| compound | symmetry | theory | result |
|---|---|---|---|
| Sr3NiOs2O9 | P-3m1 | r²SCAN+U shifted to the HSE06 gap | no(589 nm) 2.81; refractive index nc at 589 nm 2.76 |
| Ca3CuNi2(PO4)4 | C2/c | r²SCAN+U shifted to the HSE06 gap | refractive index at 589 nm for light polarized almost perpendicular to the bc plane 1.66; index of refraction along b at a wavelength of 589 nm 1.70; RI at 589 nm (6° from the c axis) 1.70 |